First-principles data

Task: estimate the optB86b-vdW result for Bi substituting for Si in SiSb4Te7 [P-3m1] (1 in 4) (remark: doubtful: it includes the strain energy of another functional's geometry).
Answer: substitution energy -0.3 eV

Task: estimate the r²SCAN+rVV10 result for a Mo_Ta center in γ′-TaCo3 (sublattice concentration 1/8).
Answer: density of states within about 0.4 eV of the Fermi level 0.793 states/eV per atom

Q: What does DFT-PBEsol give for Cd5Se4Te [I-4] (remark: without LO-TO splitting)?
A: The highest zone-center phonon frequency is 189 cm-1.

Task: estimate the hybrid DFT (HSE06) result for NbMo3 [Immm].
Answer: volume 16 Å³/atom

Q: What does N12 give for a Ru_Al center (site 2 of 3) in MoAl5 [P6_322] (sublattice concentration 1/40)?
A: The density of states within about 0.4 eV of the Fermi level is 0.278 states/eV per atom.

Q: What does HSE12s give for the (10-10) facet of La2Pd6Al [P-3m1] (9.9 Å thick film)?
A: The density of states within about 0.2 eV of the Fermi level is 0.366 states/eV per atom.

Task: estimate the OFR2 result for a Pt_Nb⁰ center in Ta3Nb3Pt2 [R32] (32-atom simulation cell).
Answer: density of states within about 0.4 eV of the Fermi level 0.915 states/eV per atom

Task: estimate the PBEsol+DMFT result for BaCaCuBiO5 [P4mm].
Answer: largest lasting moment of a d shell in the paramagnet 0.011 μB and largest instantaneous moment of a d shell 0.402 μB

Q: What does PET-OMAD-S (machine-learned potential) give for ZrPt6Zn5 [Cmmm]?
A: The volume is 15 Å³/atom.

Task: estimate the optPBE-vdW result for a V_S⁰ center (site 6 of 9) in a sheet of W2Mo3S9Se (30-atom simulation cell) (remark: doubtful).
Answer: ionization energy 5.8 eV

Task: estimate the DFT (r2SCAN) result for Zn substituting for Al (site 1 of 4) in NiCu3Al2 [P3m1] (25% Zn).
Answer: lattice constant a 2.640 Å, lattice constant c 24.56 Å, mean distance from the doped site to its 12 nearest neighbours 2.608 Å and change in volume per atom -0.880 %

Q: What does hybrid DFT (HSE06) give for ZrTa4Nb3N8 [P3m1]?
A: The elastic constant C44 is 221.3 GPa and the Poisson's ratio (Hill average) is 0.229.

Task: estimate the hybrid DFT (HSE06) result for La2Yb2Se5S [Cm] (remark: doubtful: it includes the strain energy of another functional's geometry).
Answer: energy of mixing from LaYbS3 and LaYbSe3 in the Cmcm structure 14.21 meV/atom

Task: estimate the DFT (r2SCAN) result for a Hf_Zr center in ZrCuGe [Pnma] (sublattice concentration 1/8).
Answer: lattice constant a 6.550 Å, lattice constant b 3.989 Å, lattice constant c 7.377 Å, mean distance from the doped site to its 16 nearest neighbours 3.061 Å and change in volume per atom -0.321 %

Task: estimate the hybrid DFT (HSE06) result for a slab cut parallel to the (101) plane of FePt4Pd (~11 Å thick, outermost Pt replaced by Co).
Answer: computed band gap 0.0 eV

Task: estimate the r²SCAN+D3(BJ) result for In2AlGaSSe3 [Pm].
Answer: mean distance from Ga to its 4 nearest neighbours 2.482 Å and mean distance from Al to its 4 nearest neighbours 2.431 Å

Q: What does DFT (r2SCAN) give for a neutral Mg vacancy (next to 12 Mg) in Mg14CuAl [P-6m2] (48-atom cell)?
A: The mean outward shift of the defect site's first shell of neighbours is -0.036 Å and the largest shift of a host atom is 0.142 Å.

Task: estimate the BLYP result for an Au_Sc center in CrB-type ScSi (sublattice concentration 1/14).
Answer: density of states within about 0.4 eV of the Fermi level 0.547 states/eV per atom

Task: estimate the PBEsol+DMFT result for W4Mn3Cr5Ge2Si2 [Fmm2].
Answer: largest lasting moment of a d shell in the paramagnet 1.385 μB, largest instantaneous moment of a d shell 2.350 μB and mass enhancement of the quasiparticles 2.109

Q: What does MACE-MPA-0 (machine-learned potential) give for Hf2ZrFe6Al3 [Immm]?
A: The bulk modulus is 152 GPa.

Task: estimate the HISS result for the (110) facet of CrTaC2 [P4/mmm] (6.5 Å thick film).
Answer: computed band gap 0.0 eV

Task: estimate the PET-OMAD-S (machine-learned potential) result for the (010) facet of Mg2LaPt [Cmcm] (5.2 Å thick film).
Answer: surface energy 0.8 J/m2

Task: estimate the DFT (r2SCAN) result for Al11RhO18 [P-1] (distant pair).
Answer: computed widest gap near the Fermi level 2.823 eV and computed gap between filled and empty levels 2.823 eV

Task: estimate the PET-OMat-S (machine-learned potential) result for the (010) surface of VCr2 [Cmcm] (12.2 Å film).
Answer: surface energy 3.0 J/m2